DFT (r2SCAN) run on tetragonal NbP (No. 109) (remark: only rough, in a semimetal) finished: ratio of the second-largest to the largest principal plasma energy = 1
DFT (r2SCAN) run on La4Al3 (P6/mmm) finished: ratio of the second-largest to the largest principal plasma energy = 1, solar absorptance αs (flat surface) = 32 %, visible light transmittance of a film 10 nm thick = 16 %, plasmonic quality factor −ε1/ε2 at 350 nm = 0.76, reflectivity at 350 nm = 59 %, polarization-dependent reflectance difference (350 nm) = 8 points
DFT (r2SCAN) run on tetragonal Mg4NbRh5 (No. 83) finished: ratio of the second-largest to the largest principal plasma energy = 0.95, solar absorptance αs (flat surface) = 41 %, visible light transmittance of a film 10 nm thick = 22 %, plasmonic quality factor −ε1/ε2 at 633 nm = 0.00, reflectivity at 633 nm = 53 %, polarization-dependent reflectance difference (633 nm) = 6 points
DFT (r2SCAN) run on tetragonal Y5Sn2Se5 (No. 139) finished: ratio of the second-largest to the largest principal plasma energy = 1, solar absorptance αs (flat surface) = 52 %, visible light transmittance of a film 200 nm thick = 0.00 %, plasmonic quality factor −ε1/ε2 at 555 nm = 0.00, reflectivity at 555 nm = 27 %, polarization-dependent reflectance difference (555 nm) = 2 points
r2SCAN+rVV10 run on orthorhombic ThTe2S (No. 63) finished: ratio of the second-largest to the largest principal plasma energy = 1, solar absorptance αs (flat surface) = 44 %, visible light transmittance of a film 10 nm thick = 53 %, plasmonic quality factor −ε1/ε2 at 633 nm = 0.14, reflectivity at 633 nm = 50 %, polarization-dependent reflectance difference (633 nm) = 32 points
DFT (r2SCAN) run on trigonal Zr7B2N6 (No. 164) finished: ratio of the second-largest to the largest principal plasma energy = 1, solar absorptance αs (flat surface) = 25 %, visible light transmittance of a film 10 nm thick = 59 %, plasmonic quality factor −ε1/ε2 at 633 nm = 2.60, reflectivity at 633 nm = 81 %, polarization-dependent reflectance difference (633 nm) = 10 points
DFT (r2SCAN) run on Ba3Pd2 (P-3m1) finished: ratio of the second-largest to the largest principal plasma energy = 0.94, solar absorptance αs (flat surface) = 57 %, visible light transmittance of a film 10 nm thick = 45 %, plasmonic quality factor −ε1/ε2 at 633 nm = 0.00, reflectivity at 633 nm = 35 %, polarization-dependent reflectance difference (633 nm) = 3 points
DFT (r2SCAN) run on rhombohedral CaNd3Sc4Te8 (No. 166) finished: ratio of the second-largest to the largest principal plasma energy = 0.93, solar absorptance αs (flat surface) = 52 %, visible light transmittance of a film 10 nm thick = 82 %, plasmonic quality factor −ε1/ε2 at 633 nm = 0.02, reflectivity at 633 nm = 23 %, polarization-dependent reflectance difference (633 nm) = 9 points
DFT (r2SCAN) run on monoclinic HfTiNb4S18 (No. 6) finished: ratio of the second-largest to the largest principal plasma energy = 0.37, solar absorptance αs (flat surface) = 58 %, visible light transmittance of a film 10 nm thick = 57 %, plasmonic quality factor −ε1/ε2 at 633 nm = 0.00, reflectivity at 633 nm = 39 %, polarization-dependent reflectance difference (633 nm) = 29 points
r2SCAN+rVV10 run on δ-MoN (P63mc) finished: ratio of the second-largest to the largest principal plasma energy = 0.95, solar absorptance αs (flat surface) = 38 %, visible light transmittance of a film 10 nm thick = 24 %, plasmonic quality factor −ε1/ε2 at 633 nm = 0.18, reflectivity at 633 nm = 58 %, polarization-dependent reflectance difference (633 nm) = 14 points
DFT (r2SCAN) run on Ti6ON (P-31c) finished: ratio of the second-largest to the largest principal plasma energy = 0.52, solar absorptance αs (flat surface) = 45 %, visible light transmittance of a film 10 nm thick = 22 %, plasmonic quality factor −ε1/ε2 at 633 nm = 0.00, reflectivity at 633 nm = 55 %, polarization-dependent reflectance difference (633 nm) = 4 points
DFT (r2SCAN) run on rhombohedral Y4P2S (No. 166) finished: ratio of the second-largest to the largest principal plasma energy = 1, solar absorptance αs (flat surface) = 58 %, visible light transmittance of a film 10 nm thick = 61 %, plasmonic quality factor −ε1/ε2 at 633 nm = 0.23, reflectivity at 633 nm = 41 %, polarization-dependent reflectance difference (633 nm) = 28 points
r2SCAN+D4 run on orthorhombic TiSe5 (No. 63) (remark: only rough, in a semimetal) finished: ratio of the second-largest to the largest principal plasma energy = 0.57
r2SCAN+rVV10 run on BiTe (Fm-3m) finished: ratio of the second-largest to the largest principal plasma energy = 1, solar absorptance αs (flat surface) = 10 %, plasmonic quality factor −ε1/ε2 at 350 nm = 2.72, reflectivity at 350 nm = 81 %, polarization-dependent reflectance difference (350 nm) = 0 points
DFT (r2SCAN) run on orthorhombic Ag4Cl (No. 63) finished: ratio of the second-largest to the largest principal plasma energy = 0.89, solar absorptance αs (flat surface) = 40 %, visible light transmittance of a film 10 nm thick = 35 %, plasmonic quality factor −ε1/ε2 at 633 nm = 0.00, reflectivity at 633 nm = 65 %, polarization-dependent reflectance difference (633 nm) = 18 points
r2SCAN+D4 run on monoclinic ZrTe2Se (No. 11) (remark: only rough, in a semimetal) finished: ratio of the second-largest to the largest principal plasma energy = 0.69
DFT (r2SCAN) run on Ti2Ni2Sn (P42/mnm) finished: ratio of the second-largest to the largest principal plasma energy = 0.86, solar absorptance αs (flat surface) = 40 %, visible light transmittance of a film 10 nm thick = 18 %, plasmonic quality factor −ε1/ε2 at 633 nm = 0.07, reflectivity at 633 nm = 59 %, polarization-dependent reflectance difference (633 nm) = 8 points
DFT (r2SCAN) run on orthorhombic KW2N4 (No. 25) finished: ratio of the second-largest to the largest principal plasma energy = 0.65, solar absorptance αs (flat surface) = 72 %, visible light transmittance of a film 200 nm thick = 3 %, plasmonic quality factor −ε1/ε2 at 555 nm = 0.00, reflectivity at 555 nm = 20 %, polarization-dependent reflectance difference (555 nm) = 15 points
DFT (r2SCAN) run on TiSi2-type TiGe2 finished: ratio of the second-largest to the largest principal plasma energy = 0.97, solar absorptance αs (flat surface) = 42 %, visible light transmittance of a film 10 nm thick = 19 %, plasmonic quality factor −ε1/ε2 at 633 nm = 0.00, reflectivity at 633 nm = 52 %, polarization-dependent reflectance difference (633 nm) = 10 points
DFT (r2SCAN) run on B1 LaTe finished: ratio of the second-largest to the largest principal plasma energy = 1, solar absorptance αs (flat surface) = 52 %, visible light transmittance of a film 10 nm thick = 73 %, plasmonic quality factor −ε1/ε2 at 633 nm = 0.13, reflectivity at 633 nm = 33 %, polarization-dependent reflectance difference (633 nm) = 0 points
r2SCAN+rVV10 run on monoclinic Sc3In2Te6 (No. 12) finished: ratio of the second-largest to the largest principal plasma energy = 0.90, solar absorptance αs (flat surface) = 63 %, visible light transmittance of a film 200 nm thick = 0.00 %, plasmonic quality factor −ε1/ε2 at 555 nm = 0.00, reflectivity at 555 nm = 42 %, polarization-dependent reflectance difference (555 nm) = 6 points
DFT (r2SCAN) run on rhombohedral U2Fe3Co (No. 166) finished: ratio of the second-largest to the largest principal plasma energy = 0.94, solar absorptance αs (flat surface) = 36 %, visible light transmittance of a film 10 nm thick = 15 %, plasmonic quality factor −ε1/ε2 at 633 nm = 0.03, reflectivity at 633 nm = 61 %, polarization-dependent reflectance difference (633 nm) = 2 points
DFT (r2SCAN) run on perovskite LaNiO3 (No. 167) finished: ratio of the second-largest to the largest principal plasma energy = 0.97, solar absorptance αs (flat surface) = 69 %, visible light transmittance of a film 10 nm thick = 60 %, plasmonic quality factor −ε1/ε2 at 633 nm = 0.00, reflectivity at 633 nm = 28 %, polarization-dependent reflectance difference (633 nm) = 3 points
r2SCAN+rVV10 run on rhombohedral PrTbTe2 (No. 166) finished: ratio of the second-largest to the largest principal plasma energy = 1, solar absorptance αs (flat surface) = 42 %, plasmonic quality factor −ε1/ε2 at 800 nm = 2.63, reflectivity at 800 nm = 80 %, polarization-dependent reflectance difference (800 nm) = 0 points
DFT (r2SCAN) run on monoclinic Mg2Al3Si5 (No. 6) finished: ratio of the second-largest to the largest principal plasma energy = 0.69, solar absorptance αs (flat surface) = 50 %, visible light transmittance of a film 10 nm thick = 18 %, plasmonic quality factor −ε1/ε2 at 250 nm = 1.28, reflectivity at 250 nm = 71 %, polarization-dependent reflectance difference (250 nm) = 3 points
r2SCAN+rVV10 run on Ba3La2Ge2Se4 (R-3m) finished: ratio of the second-largest to the largest principal plasma energy = 1, solar absorptance αs (flat surface) = 66 %, visible light transmittance of a film 200 nm thick = 1 %, plasmonic quality factor −ε1/ε2 at 555 nm = 0.00, reflectivity at 555 nm = 21 %, polarization-dependent reflectance difference (555 nm) = 4 points
DFT (r2SCAN) run on rhombohedral Y8AuP3S4 (No. 166) finished: ratio of the second-largest to the largest principal plasma energy = 0.88, solar absorptance αs (flat surface) = 56 %, visible light transmittance of a film 10 nm thick = 60 %, plasmonic quality factor −ε1/ε2 at 633 nm = 0.00, reflectivity at 633 nm = 27 %, polarization-dependent reflectance difference (633 nm) = 2 points
DFT (r2SCAN) run on monoclinic Ti5N6 (No. 12) finished: ratio of the second-largest to the largest principal plasma energy = 0.89, solar absorptance αs (flat surface) = 56 %, visible light transmittance of a film 10 nm thick = 50 %, plasmonic quality factor −ε1/ε2 at 633 nm = 0.00, reflectivity at 633 nm = 28 %, polarization-dependent reflectance difference (633 nm) = 3 points
DFT (r2SCAN) run on cubic NiRh3Si8 (No. 221) finished: ratio of the second-largest to the largest principal plasma energy = 1, solar absorptance αs (flat surface) = 42 %, visible light transmittance of a film 10 nm thick = 40 %, plasmonic quality factor −ε1/ε2 at 633 nm = 0.32, reflectivity at 633 nm = 51 %, polarization-dependent reflectance difference (633 nm) = 0 points
DFT (r2SCAN) run on cubic Hg2In3 (No. 220) finished: ratio of the second-largest to the largest principal plasma energy = 1, solar absorptance αs (flat surface) = 17 %, visible light transmittance of a film 10 nm thick = 20 %, plasmonic quality factor −ε1/ε2 at 633 nm = 1.60, reflectivity at 633 nm = 83 %, polarization-dependent reflectance difference (633 nm) = 0 points
DFT (r2SCAN) run on tetragonal NbAs (No. 109) (remark: only rough, in a semimetal) finished: ratio of the second-largest to the largest principal plasma energy = 1
DFT (r2SCAN) run on orthorhombic Nb2WTe3S6 (No. 26) finished: ratio of the second-largest to the largest principal plasma energy = 0.86, solar absorptance αs (flat surface) = 55 %, visible light transmittance of a film 10 nm thick = 54 %, plasmonic quality factor −ε1/ε2 at 633 nm = 0.00, reflectivity at 633 nm = 40 %, polarization-dependent reflectance difference (633 nm) = 33 points